DFT results

formula & symmetry & method & result & lab value \\
\hline
ScHf3B2BiS & P3m1 & r²SCAN & density 9.83 g/cc; N(E$_{F}$) 0.288 per eV per atom & - \\
Tl2Mo4O13 & P63 & r²SCAN+U & density 5.00 g/cc; ΔE vs. competing phases 34 meV per atom & - \\
C$_{3}$SiTi$_{2}$ & R3m, no. 160 & r²SCAN & density 4.28 g/cc; ΔE vs. competing phases 209 meV per atom; cohesive energy (E$_{coh}$) 6.69 eV per atom; N(E$_{F}$) 0.29 per eV per atom & - \\
AlLuO$_{6}$Te & P312, no. 149 & r²SCAN & density 6.82 g/cc; ΔE vs. competing phases -7 meV per atom; cohesive energy (E$_{coh}$) 5.60 eV per atom & - \\
ordered Mg$_{0.5}$Zn$_{0.5}$TiAl$_{2}$ & Pmmm, no. 47 & r²SCAN & density 3.84 g/cc; cohesive energy (E$_{coh}$) 3.72 eV per atom; N(E$_{F}$) 0.321 per eV per atom & - \\
CuO$_{3}$Pr & R$\bar{3}$c, no. 167 & r²SCAN+U & density 7.38 g/cc; ΔE vs. competing phases 24 meV per atom & - \\
B$_{2}$GeMnO$_{6}$ & P312, no. 149 & r²SCAN+U & density 4.37 g/cc; ΔE vs. competing phases 103 meV per atom & - \\
double perovskite Ba$_{2}$O$_{6}$SbY & - & r²SCAN & density 6.44 g/cc; ΔE vs. competing phases -110 meV per atom; cohesive energy (E$_{coh}$) 5.73 eV per atom & - \\
NaS$_{2}$Sc & R$\bar{3}$m, no. 166 & r²SCAN+rVV10 & density 2.76 g/cc; ΔE vs. competing phases -174 meV per atom; cohesive energy (E$_{coh}$) 4.91 eV per atom & - \\
Cr9O14 & R32 & r²SCAN+U & density 4.70 g/cc; ΔE vs. competing phases 36 meV per atom & - \\
As$_{2}$Be$_{4}$Te & I$\bar{4}$m2, no. 119 & r²SCAN & density 4.40 g/cc; ΔE vs. competing phases 37 meV per atom; cohesive energy (E$_{coh}$) 3.54 eV per atom & - \\
BeB2O4 & P21/c & r²SCAN & density 3.19 g/cc; ΔE vs. competing phases 36 meV per atom; cohesive energy (E$_{coh}$) 6.60 eV per atom & - \\
γ-Ca$_{2}$GeO$_{4}$ & - & r²SCAN & density 3.56 g/cc; ΔE vs. competing phases -34 meV per atom; cohesive energy (E$_{coh}$) 5.55 eV per atom & density = 3.53 g/cm³ (γ, olivine type) \\
Sc2Ti4O11 & C2/c & r²SCAN & density 4.08 g/cc; cohesive energy (E$_{coh}$) 6.87 eV per atom & - \\
Bi3SbAs2 & Cm & r²SCAN & density 8.10 g/cc; ΔE vs. competing phases 47 meV per atom; cohesive energy (E$_{coh}$) 2.49 eV per atom; N(E$_{F}$) 0.084 per eV per atom & - \\
Al$_{2}$CdN$_{4}$Si & Pc, no. 7 & r²SCAN+rVV10 & density 4.69 g/cc; ΔE vs. competing phases 58 meV per atom; cohesive energy (E$_{coh}$) 5.28 eV per atom & - \\
Ba$_{2}$O$_{6}$TeZr & Cm, no. 8 & r²SCAN & density 6.20 g/cc; ΔE vs. competing phases 89 meV per atom; cohesive energy (E$_{coh}$) 5.67 eV per atom & - \\
CoMg$_{31}$O$_{32}$ & R$\bar{3}$m, no. 166 & r²SCAN+U & density 3.69 g/cc; ΔE vs. competing phases 1 meV per atom & - \\
C$_{2}$MnPa & P4/nmm, no. 129 & GGA-PBEsol & density 11.26 g/cc; N(E$_{F}$) 0.65 per eV per atom & - \\
TlGaO2 & Ima2 & r²SCAN+rVV10 & density 8.25 g/cc; ΔE vs. competing phases -11 meV per atom; cohesive energy (E$_{coh}$) 4.38 eV per atom & - \\
Co$_{3}$Fe$_{8}$Ni & P4/mmm, no. 123 & r²SCAN & density 8.22 g/cc; ΔE vs. competing phases 11 meV per atom; cohesive energy (E$_{coh}$) 4.81 eV per atom; N(E$_{F}$) 0.29 per eV per atom & - \\
alpha-GaGeTe & - & r²SCAN+rVV10 & density 5.40 g/cc; ΔE vs. competing phases -3 meV per atom; cohesive energy (E$_{coh}$) 3.48 eV per atom & density = 5.3 g/cm³ (rhombohedral, directly measured, below X-ray density) \\
Ca4CoHf5Ti5TaO28 & P1 & r²SCAN+rVV10 & density 6.41 g/cc; ΔE vs. competing phases 26 meV per atom; cohesive energy (E$_{coh}$) 7.09 eV per atom & - \\
B$_{2}$TiV & P2$_{1}$/m, no. 11 & r²SCAN & density 5.14 g/cc; cohesive energy (E$_{coh}$) 6.33 eV per atom; N(E$_{F}$) 0.464 per eV per atom & - \\